crystal & case & functional & remark & result \\
\hline
clean (111) facet of Cu & (diisopropylamino)silane adsorbed on a full inhibitor layer of aniline (bound by aniline → C6H6N* + ½ H2; 5.4 per nm²), less one molecule per cell,, supercell area of 1.48 nm² & r2SCAN+rVV10 & not checked against measurements & molecular ΔE$_{ads}$ (negative for binding) -0.39 eV \\
(11-25) symmetric tilt boundary about the [1-100] axis in hexagonal close-packed Re & - & PBEsol & not checked against measurements & work of separation of the interface 5.67 J/m^2 \\
(Mg, Ge)-codoped w-AlN with Mg on 8.33% and Ge on 8.33% of cation sites & no applied stress, one SQS realization with cell contents Al$_{40}$Mg$_4$Ge$_4$N$_{48}$, uniformly poled (one domain) & r2SCAN+rVV10 & not checked against measurements & e$_{33}$ 1.46 C m⁻²; e$_{31}$ -0.58 C m⁻²; e$_{15}$ -0.33 C m⁻²; e$_{31}$,f -1.00 C m⁻² \\
Ru(0001), with a full layer of H in fcc hollows & F atom (in C4HF6; bonded to C; F-C 1.34 Å; one of 4 alike) of reacted hexafluorobutadiene (turned into C4HF6 (with H from the slab, on Ru)), coverage 0.99 per nm² & r2SCAN ΔSCF on r2SCAN+rVV10 geometries & its lab check passed, but had no case like this; other products may be lower & Fermi-referenced F 1s XPS binding energy calibrated to a single measured peak 687.03 eV \\